First-principles data

| compound | space group | theory | remark | result |
|---|---|---|---|---|
| trigonal NiWP8 | #163 | r²SCAN | - | bulk modulus K 153 GPa |
| orthorhombic Bi2InAu3 | #63 | HSE06 | - | computed energy band gap 0.00 eV |
| CaPt2Si2 | P4/nmm | r²SCAN | elastically unstable | single-crystal elastic constant C11 202 GPa; single-crystal elastic constant C12 75.5 GPa; single-crystal elastic constant C13 124 GPa; single-crystal elastic constant C33 217 GPa; single-crystal elastic constant C44 59.1 GPa; single-crystal elastic constant C66 -1.2 GPa |
| trigonal Cr2YO6 | #162 | r2SCAN+U | - | net magnetic moment μ 0.33 Bohr magnetons per atom |
| monoclinic Ac2LaK3Te6 | #12 | r2SCAN+rVV10 | - | computed energy band gap 2.07 eV |
| triclinic V3TiO8 | #1 | r2SCAN+U | - | net magnetic moment μ 0.25 Bohr magnetons per atom |
| rhombohedral Sn4BaSb2 | #166 | r2SCAN+rVV10 | - | imaginary dielectric function ε_2 (interband only) at 0.5 eV 63; imaginary dielectric function ε_2 (interband only) at 0.75 eV 35; imaginary dielectric function ε_2 (interband only) at 1 eV 27; imaginary dielectric function ε_2 (interband only) at 1.25 eV 26; imaginary dielectric function ε_2 (interband only) at 1.5 eV 40; imaginary dielectric function ε_2 (interband only) at 2 eV 30 |
| monoclinic PuCs2B2O7 | #15 | r2SCAN shifted to the HSE06 gap | - | RI (long-wavelength limit) 1.77; high-frequency dielectric constant ε_∞ 3.14; index of refraction n for 589 nm light 1.82; long-wavelength Δn 0.059; birefringence at 589 nm 0.082; V_d 18 |
| MgTi2Si4O12 | P1 | r2SCAN+U | - | single-crystal elastic constant C24 16.6 GPa; single-crystal elastic constant C25 -16.3 GPa; single-crystal elastic constant C26 -6.1 GPa; single-crystal elastic constant C34 8.2 GPa; single-crystal elastic constant C35 0.1 GPa; single-crystal elastic constant C36 -9.3 GPa |
| tetragonal Ru4FeTa5 | #123 | r²SCAN | - | 5d orbital population per Ta atom (occupied states) 3.8; mean energy of the filled tantalum 5d states measured from the Fermi level -3.34 eV; 3d orbital population per Fe atom (occupied states) 6.8; mean energy of the filled iron 3d states measured from the Fermi level -2.42 eV; 4d orbital population per Ru atom (occupied states) 7.3; mean energy of the filled ruthenium 4d states measured from the Fermi level -3.52 eV |
| monoclinic V3NbO8 | #8 | r2SCAN+U | - | net magnetic moment μ 0.00 Bohr magnetons per atom |
| C21H14N2O | P21 | r2SCAN+rVV10 | - | Bader volume averaged over C sites 10.8 Å^3; Bader volume averaged over H sites 6.2 Å^3; Bader volume averaged over O sites 16.0 Å^3; Bader volume averaged over N sites 13.5 Å^3 |